DFT results

Formula; Symmetry; Case; Method; Remark; Substitution energy [eV]
La2CoGe2; C2/m, #12; Y dopant on a La site (11-fold site), 1 in 12; optPBE-vdW; doubtful: it includes the strain energy of another functional's geometry; 0.14
Ba2TiSnO6; Pmm2; P substituting for O (site 1 of 5), 1 in 24; SevenNet-l3i5 (machine-learned potential); -; 6.19
Si4C3Ge; Pmm2; N substituting for C (site 2 of 2), 1 in 12; PBEsol; -; -1.47
Ca2CoC2N2; C2/c, #15; Ni dopant on a Co site, 1 in 4; PBEsol; doubtful: it relaxed to a cell whose proportions differ from the given one's by over 8%; 0.49
TiMo4; R-3m; Sc substituting for Ti, 1 in 7; r2SCAN; -; 0.92
ZrRuRhGa; F-43m; Ti substituting for Zr, 1 in 8; MACE-MPA-0 (machine-learned potential); -; -0.12
ZrTiTe3; P-1, #2; Se dopant on a Te site (4-fold site), 1 in 18; r2SCAN; -; -0.73
Bi4Sb2S2Te7; P1, #1; Sn dopant on a Bi site (site 3 of 4), 1 in 8; MS0; doubtful: it includes the strain energy of another functional's geometry; 0.20
SrCuF4; I4/mcm, #140; S dopant on a F site, 1 in 16; PBEsol; -; 4.38
La2PtAs2; P63/mmc, #194; Sn dopant on an As site (6-fold site), 1 in 12; r2SCAN; -; 2.48
Ga4AlN3P2; C2, #5; Zn dopant on a Ga site (4-fold site), 1 in 12; WC; doubtful: it includes the strain energy of another functional's geometry; 1.33
ZnC2O4; P21/c, #14; Ga dopant on a Zn site, 1 in 6; rVV10; -; 1.17
WAl5; P6322, #182; Ir dopant on a W site, 1 in 8; HSE06; doubtful; -0.89
CaPdPtGe2; I-4m2, #119; Au dopant on a Pd site, 1 in 5; r2SCAN; -; 0.88
Fr2ScTlBr6; Fm-3m, #225; I dopant on a Br site, 1 in 24; HSE06; -; 0.61
GaPO2S2; P1; Sb substituting for P, 1 in 6; r2SCAN; -; 2.70
Sc3PtGa2Al3; P-62m; Mn substituting for Sc, 1 in 9; r2SCAN+rVV10; -; 1.81
hexagonal Mg3BN3; -; Cr dopant on a Mg site (4-fold site), 1 in 18; HSE06; -; 1.84
W; Pm-3n; Lu substituting for W (12-fold site), 1 in 32; TPSS; doubtful: it includes the strain energy of another functional's geometry; 2.38
L12 TiPd3; Pm-3m, #221; Co dopant on a Pd site, 1 in 24; r2SCAN; -; 0.87
Ti3Ni2Au3; P-62m, #189; Hg dopant on an Au site, 1 in 9; r2SCAN+rVV10; -; 0.67
MgYAu2; P63/mmc; Ag substituting for Mg, 1 in 8; MACE-MPA-0 (machine-learned potential); -; 0.61
Ni5GaBi; P4/mmm, #123; Sn dopant on a Bi site, 1 in 4; PBEsol; -; -0.67
Zr3C2Sn; P63/mmc, #194; Mo dopant on a Zr site (3-fold site), 1 in 18; MACE-MPA-0 (machine-learned potential); -; 1.37